Computed values

Calculations on Cu/Cl/Si(100)-(2×1) (single Cu adatom, one Cl per dimer atom) with r²SCAN+rVV10 (remark: this method missed its lab check on barriers; the adatom is metastable, as it's lower once it enters or rearranges the surface; may depend on the cell and k-mesh) yield a hopping diffusion barrier in the easiest direction of 0.239 eV. Calculations on ZB AlN containing 8.33% gadolinium (cation basis) (stress-free, one quasi-random Al44Gd4N48 cell) with DFT-LDA (remark: not checked against measurements) yield an energy relative to the wurtzite phase of 52.8 meV per formula unit. Calculations on a Ga atom (bonded to 4 O; to 5 O without the defect; 2.35 Å from the defect) at an O vacancy holding two H (charge 0; as two H on metals; the missing O was bonded to 3 In and 1 Ga; nearest metals In at 2.2 Å, In at 2.2 Å, In at 2.2 Å, Ga at 2.3 Å and In at 3.1 Å) in amorphous In-Ga-Zn-O (In:Ga:Zn = 4:1:1) with r²SCAN (remark: such values missed their lab check; a learned potential made the glass) yield a quadrupole coupling C_Q of ⁷¹Ga of 13.0 MHz and a field-gradient asymmetry η of 0.72. Calculations on thermal ALD of CoSi2 on Si-terminated CoSi2(111) from CoCp(CO)2, then SiH2I2 (doses: 10 Pa for 2 s then 100 Pa for 10 s, with 5 s purges) with a mean-field microkinetic model on optB88-vdW//rev-vdW-DF2 (worse than guessing on published processes) (remark: this model missed its lab check; growth from the precursor alone may be false; the model has no sink for the precursor's carbon, so any that stays limits growth; some by-products' volatility is assumed; no growth of CoSi2, with solid C favoured; that may be false, as this functional puts deposition too far uphill; not yet steady) yield a net Co growth per cycle (100 °C) of 0.00 atoms/nm², a net Si growth per cycle (100 °C) of 0.0063 atoms/nm², a net Co growth per cycle (200 °C) of 0.00 atoms/nm² and a net Si growth per cycle (200 °C) of 0.0084 atoms/nm². Calculations on the gas-phase dissociative ionization e⁻ + Ti(MeCp)F3 → Ti(MeCp)F2 + F⁺ + 2 e⁻ with r²SCAN-D4//ωB97X-D3(BJ) (remark: not checked against measurements) yield a thermochemical threshold energy at 0 K of 23.18 eV. With r²SCAN, we obtain for the (P(N) + H(i)) complex in GaN (charge +1, Cs symmetry, local vibrational mode: the 3rd highest of 6 found about its light atoms) (remark: the structure may be metastable in r2SCAN; may lie within the host's longitudinal optical band) a share of the mode's kinetic energy (on an N 1.02 Å from the defect's H) of 0.35, a share of the mode's kinetic energy (on the defect's H) of 0.27, a share of the mode's kinetic energy (on a nearby N, the higher in share of 2 such) of 0.09, a share of the mode's kinetic energy (on a nearby N, the lower in share of 2 such) of 0.06 and an angle of the motion from the c axis (for the defect's H) of 90 degrees. With B2GP-PLYP-D3(BJ)//ωB97X-D3(BJ), we obtain for the gas-phase ion-pair formation e⁻ + CH2CN → CHCN⁺ + H⁻ + e⁻ (parent molecule: cyanomethyl radical) (remark: not checked against measurements; spin-contaminated) a thermochemical threshold energy at 0 K of 14.61 eV. Calculations on the etch step *Al + *NH2 + HCl(g) → *Al-Cl + NH3(g) (HCl turning NH2 into NH3) on AlN(0001) with 0.75 ML NH2 and 0.25 ML NH3 on the top-layer Al sites (1.00 nm² cell) with RPBE//r²SCAN+rVV10 (remark: not checked against measurements; other bonds change too; the polar slab has an unscreened field) yield a reaction energy (from the separated reactants to the separated products) of 0.37 eV. Calculations on the reaction Rh(acac)(cod)* + O* → Rh(cod)* + CH3C(O)2CHC(CH3)O* on Rh(211) (acac: acetylacetonate, cod: 1,5-cyclooctadiene) with optB88-vdW//rev-vdW-DF2 (remark: the same calculation in rev-vdW-DF2 missed its lab check; a lower path, on which other bonds change too, may exist; only an estimate, as no saddle converged) yield an activation barrier from the separately adsorbed reactants of 1.79 eV. Calculations on the reaction WF6 → WF5* + F* at a full inhibitor layer of aniline (bound by aniline → C6H6N* + ½ H2; 4.5 per nm²) on bare TiN(100) slab (1.78 nm² cell) with rev-vdW-DF2//r²SCAN+rVV10 (remark: not checked against measurements; other bonds change too) yield a reaction energy (from the separated reactants to the adsorbed products) of -1.18 eV. Calculations on an O vacancy with added H near the interface of amorphous Al2O3 on amorphous InGaZn4O7 (1.0 Å into the amorphous InGaZn4O7 from interface 1) with r²SCAN (remark: one site in one model; a lower structure may be missing; the passivant doesn't stay bonded at the defect; includes a wider rearrangement of the stack; its depth differs with its charge; not checked against measurements) yield a binding energy (positive if bound) relative to interstitial H 6.9 Å into the amorphous InGaZn4O7 (Fermi level at the VBM of amorphous InGaZn4O7) of -0.68 eV, a binding energy (positive if bound) relative to interstitial H 6.9 Å into the amorphous InGaZn4O7 (Fermi level at mid-gap of amorphous InGaZn4O7) of -0.68 eV and a binding energy (positive if bound) relative to interstitial H 6.9 Å into the amorphous InGaZn4O7 (Fermi level at the CBM of amorphous InGaZn4O7) of -0.68 eV. Calculations on the magnesium–silver neutral-atom pair in isolation (lowest electronic state found, relative to the separate atoms) with scalar-relativistic LDA (remark: not checked against measurements) yield an interaction energy (0.5 Å apart) of 1080.4 eV, an interaction energy (0.6 Å apart) of 613.2 eV, an interaction energy (0.7 Å apart) of 370.1 eV, an interaction energy (0.8 Å apart) of 233.5 eV, an interaction energy (0.9 Å apart) of 150.6 eV and an interaction energy (1 Å apart) of 96.22 eV. Calculations on F(i) in hcp Ti (in the lowest form on its migration path) with GGA-PBEsol (remark: this method missed its lab check) yield a lowest principal value of the elastic dipole (positive if it expands the crystal) of 4.2 eV, a middle principal value of the elastic dipole (positive if it expands the crystal) of 4.2 eV and a highest principal value of the elastic dipole (positive if it expands the crystal) of 6.6 eV. With PBEsol + defect scattering theory, we obtain for Ru on Ir's site in Ir [Fm-3m] (remark: spin-orbit coupling would change it) a residual resistivity in the dilute limit of 0.142 μΩ cm per at.%. Calculations on the Cl-loss channel forming MoF3Cl2⁻ in DEA to gaseous MoF3Cl3 with B2GP-PLYP-D3(BJ)//ωB97X-D3(BJ) (remark: not checked against measurements) yield a thermochemical threshold energy at 0 K of -1.74 eV. Calculations on SiGe (F-43m) with Ga on 3.7% of the Si sites (8.7×10²⁰ cm⁻³) (ordered alloy, periodic array of neutral dopants, at the undoped r2SCAN lattice, no spin-orbit coupling) with TASK on r²SCAN geometries (remark: the same calculation in HSE06 missed its lab check) yield a calculated change in the band gap (undoped host with as many holes in jellium) of 0.021 eV, an optical effective mass (undoped host with as many holes in jellium) of 0.302 m_e and a unscreened plasma energy (undoped host with as many holes in jellium) of 1.99 eV.